First-principles data

Compound & Case & Theory & Remark & Result \\
\hline
Ta$_{3}$N$_{5}$ (110) with a MoSe$_{2}$ (0001) overlayer & - & r2SCAN+rVV10 with HSE06 band edges & - & valence band offset ΔE$_{v}$ (positive if lower in Ta$_{3}$N$_{5}$) 0.42 eV; conduction band offset ΔE$_{c}$ (positive if lower in Ta$_{3}$N$_{5}$) -0.41 eV \\
Co$_{2}$B (101)/Zr (10-10) & - & r2SCAN+rVV10 & - & interfacial work of separation 4.84 J/m2; shortest distance across the interface 2.35 Å; work function difference (Co$_{2}$B minus Zr) 0.59 eV \\
Ta on InAlAs2(110) & - & r2SCAN & - & interface energy E$_{int}$ 0.56 J/m2 \\
Mg$_{2}$SiO$_{4}$ (100)/hexagonal MoTe$_{2}$ (0001) & - & r2SCAN+rVV10 & - & interfacial work of separation 0.43 J/m2; shortest distance across the interface 2.91 Å; interface dipole potential 0.21 eV \\
Sr on CdTe(001) & - & r2SCAN & - & interface energy E$_{int}$ -3.43 J/m2 \\
NbPd$_{3}$ (112)/Gd$_{3}$GaO$_{6}$ (110) contact & - & r2SCAN+rVV10 with HSE06 band edges & this method failed a lab check: a barrier's change between two metals on one substrate; 4f levels left out & electron barrier height 2.00 eV; hole barrier height 3.33 eV \\
SrAgP (10-12) with a CaMg$_{2}$N$_{2}$ (10-11) overlayer & - & r2SCAN+rVV10 with HSE06 band edges & - & valence band offset ΔE$_{v}$ (positive if lower in SrAgP) -1.40 eV; conduction band offset ΔE$_{c}$ (positive if lower in SrAgP) 0.96 eV \\
P-4m2 InGaAs2(100) [zincblende (110)] on I-42d CdSnP2(110) & - & r2SCAN+rVV10 & - & interfacial work of separation 1.59 J/m2; minimum film–substrate interatomic distance 2.34 Å; interface dipole energy 0.05 eV \\
N_Si at the PtSi(110)/Si(111) interface & impurity sheet density 1.3×10¹⁴ cm⁻² & r2SCAN & another sort of site lies lower; an idealized interface; this method failed its lab check & relative energy of an interstitial in bulk silicon (main interface site as zero) 1.28 eV; relative energy when substituting for Si in the bulk-like region of Si (main interface site = 0) 1.54 eV; energy change on moving the solute from the main interface site to a substitutional site in the 6th Si atomic layer 1.55 eV; dopant energy on the Si lattice site in the third Si atomic layer from the interface, relative to the primary interface site 1.41 eV; energy for Si-site substitution in the second atomic layer of Si with respect to the main interfacial site 0.22 eV; total energy with the impurity replacing Si in the first atomic layer of Si minus that with it at the main interface site 0.61 eV \\
rock-salt NbN (100)/CdAs$_{2}$O$_{6}$ (10-10) & - & r2SCAN+rVV10 & this method failed a lab check: work of separation & interfacial work of separation 3.21 J/m2 \\
Mg/AlN (0001) interface & - & r2SCAN & - & interface energy E$_{int}$ 1.42 J/m2 \\
2D heterostructure HfS$_{2}$/SiH & - & r2SCAN+rVV10 & - & interlayer binding energy 8.70 meV/Å²; vertical distance between the layers 2.648 Å; interface dipole energy 0.023 eV \\
Cu$_{2}$HgGeS$_{4}$ (110)/InSb (110) & - & r2SCAN+rVV10 & - & interfacial work of separation 0.63 J/m2; shortest distance across the interface 2.51 Å; interface dipole potential 0.92 eV \\
Pm-3m BaMoO3(100) on R-3m TlSbTe2(10-14) & - & r2SCAN+rVV10 & this method failed a lab check: work of separation & interfacial work of separation 0.88 J/m2 \\
GaN(0001) contacted by Pt(001), with hydrogen in an interstitial site at the interface & impurity sheet density 1.42×10¹⁴ cm⁻² & r2SCAN & a lone dopant may differ; an idealized interface; this method failed its lab check on Si and Ge & interstitial site energy in the bulk-like region of GaN, referenced to the main interfacial site 2.45 eV; interfacial interstitial energy relative to the main interface site 0.00 eV; relative energy of an interstitial in bulk platinum (main interface site as zero) 0.80 eV \\
Ba$_{3}$In$_{2}$O$_{6}$ (001)/Ge (100) & - & r2SCAN+rVV10 & - & shortest distance across the interface 2.00 Å; interface dipole potential -2.88 eV \\
amorphous Ta$_{0.7}$Zn$_{0.3}$O$_{1.49}$N$_{0.37}$/GaN gate stack & - & dielectric-dependent PBE0 & a learned potential made the glass & theoretical gate dielectric bandgap 4.329 eV \\
VRh$_{3}$ (110)/BaF$_{2}$ (111) & - & r2SCAN+rVV10 & - & shortest distance across the interface 1.92 Å; interface dipole potential 1.60 eV \\
trigonal Si$_{3}$N$_{4}$ (10-10)/WC (10-11) & - & r2SCAN+rVV10 & this method missed its lab check & bulk static dielectric constant of the film material along the film normal 7.84; bulk electronic dielectric constant of the film material normal to the interface 4.07 \\
Pb (111)/TaB (101) & - & r2SCAN+rVV10 & - & interfacial work of separation 1.88 J/m2; adhesion energy W$_{ad}$ (capped at twice the metal's surface energy) 0.93 J/m2; Young's contact angle 0 °; interface distance d$_{int}$ 2.11 Å \\
Zr$_{2}$Ni (110)/K$_{2}$Pt (111) contact & - & r2SCAN+rVV10 with HSE06 band edges & this method failed a lab check: a barrier's change between two metals on one substrate & electron barrier height 0.09 eV; hole barrier height 1.73 eV \\
Pnma MoO3(100) on R-3m Ba3V2O8(01-12) & - & r2SCAN+rVV10 & - & interfacial work of separation 0.33 J/m2; shortest distance across the interface 2.57 Å; interface dipole potential 0.90 eV \\
PtGa2 on InAlP2(110) & - & r2SCAN with HSE06 band edges & this method failed a lab check: a barrier's change between two contacts on one III–V crystal; this method failed a lab check: a barrier's change between two nitrides or other such compounds on Si or Ge & electron barrier height 1.16 eV; hole barrier height 1.07 eV \\
BaHI (001) with a RbLuS$_{2}$ (0001) overlayer & - & r2SCAN+rVV10 with HSE06 band edges & - & valence band offset ΔE$_{v}$ (positive if lower in BaHI) 3.37 eV; conduction band offset ΔE$_{c}$ (positive if lower in BaHI) 3.11 eV \\
amorphous Al$_{2}$O$_{3}$ covered by crystalline TaAlC$_{2}$ & - & r2SCAN with HSE06 band edges & a learned potential made the glass; doubtful & hole barrier height 3.815 eV \\
Pt/InGaP$_{2}$ (110) interface & - & r2SCAN & - & interface energy E$_{int}$ -1.47 J/m2 \\
LaFeO$_{3}$ (100) with a rhombohedral LaAlO$_{3}$ (10-14) overlayer & - & r2SCAN+rVV10 with HSE06 band edges & - & valence band offset ΔE$_{v}$ (positive if lower in LaFeO$_{3}$) -0.87 eV; conduction band offset ΔE$_{c}$ (positive if lower in LaFeO$_{3}$) 0.72 eV \\
Ni$_{2}$Si (101)/CaMg$_{2}$N$_{2}$ (10-11) contact & - & r2SCAN+rVV10 with HSE06 band edges & this method failed a lab check: a barrier's change between two metals on one substrate & electron barrier height 1.84 eV; hole barrier height 1.47 eV \\
Si (100)/FeS$_{2}$ (100) & - & r2SCAN+rVV10 & - & interfacial work of separation 1.59 J/m2; shortest distance across the interface 2.35 Å; interface dipole potential 0.00 eV \\
Yb/InGaP$_{2}$ (001) interface & - & r2SCAN with HSE06 band edges & this method failed a lab check: a barrier's change between two contacts on one III–V crystal; this method failed a lab check: a barrier's change between two nitrides or other such compounds on Si or Ge & electron barrier height 0.29 eV; hole barrier height 1.44 eV \\
Si/Si$_{0.09375}$Ge$_{0.90625}$ heterojunction, coherently strained to (001)-oriented Ge & - & HSE06+SOC & - & conduction band offset ΔE$_{c}$ (positive if lower in Si) 0.774 eV; valence band offset ΔE$_{v}$ (positive if lower in Si$_{0.09375}$Ge$_{0.90625}$) -0.466 eV; theoretical band gap of Si 0.469 eV; theoretical band gap of Si$_{0.09375}$Ge$_{0.90625}$ 0.776 eV \\
Nd$_{2}$O$_{2}$S (0001) with a GeSe (100) overlayer & - & r2SCAN+rVV10 with HSE06 band edges & 4f levels left out & valence band offset ΔE$_{v}$ (positive if lower in Nd$_{2}$O$_{2}$S) 1.52 eV; conduction band offset ΔE$_{c}$ (positive if lower in Nd$_{2}$O$_{2}$S) -1.04 eV \\